Li3S3SeV (R3m) by MACE-MPA-0 (machine-learned potential) => C44 10.61 GPa, VRH Poisson's ratio 0.246, longitudinal sound speed in the polycrystalline material 3.537 km/s, transverse acoustic velocity v_T in polycrystalline form 2.051 km/s, Debye temperature (elastic) 222.2 K
CdCl6IrRb (P312) by HISS => C44 6.78 GPa, VRH Poisson's ratio 0.311, longitudinal sound speed in the polycrystalline material 2.832 km/s, transverse acoustic velocity v_T in polycrystalline form 1.483 km/s, Debye temperature (elastic) 159.1 K
Cd4Mg3Se2Te5 (R3m) by PET-MAD-S 1.6+D3(BJ) (machine-learned potential) => C44 12.12 GPa, VRH Poisson's ratio 0.350, longitudinal sound speed in the polycrystalline material 3.494 km/s, transverse acoustic velocity v_T in polycrystalline form 1.680 km/s, Debye temperature (elastic) 177.3 K
Ti2V4CN5 (P3m1) by PET-OMat-S (machine-learned potential) => C44 166.7 GPa, VRH Poisson's ratio 0.223, longitudinal sound speed in the polycrystalline material 10.08 km/s, transverse acoustic velocity v_T in polycrystalline form 6.022 km/s, Debye temperature (elastic) 950.9 K
Cu2Ga2Y (I4/mmm) by MACE-MPA-0 (machine-learned potential) => C44 53.01 GPa, VRH Poisson's ratio 0.321, longitudinal sound speed in the polycrystalline material 4.503 km/s, transverse acoustic velocity v_T in polycrystalline form 2.314 km/s, Debye temperature (elastic) 298.0 K
Al3NiTa2 (P63/mmc) by PET-OMat-S (machine-learned potential) => C44 115.9 GPa, VRH Poisson's ratio 0.217, longitudinal sound speed in the polycrystalline material 5.879 km/s, transverse acoustic velocity v_T in polycrystalline form 3.533 km/s, Debye temperature (elastic) 474.1 K
Zr3Mo3N4 (R32) by PET-OMAD-S (machine-learned potential) => C44 117.5 GPa, VRH Poisson's ratio 0.299, longitudinal sound speed in the polycrystalline material 6.850 km/s, transverse acoustic velocity v_T in polycrystalline form 3.670 km/s, Debye temperature (elastic) 526.9 K
NbPt3 (Pm-3m) by DFT-PBEsol => C44 98.12 GPa, VRH Poisson's ratio 0.355, longitudinal sound speed in the polycrystalline material 4.671 km/s, transverse acoustic velocity v_T in polycrystalline form 2.216 km/s, Debye temperature (elastic) 298.2 K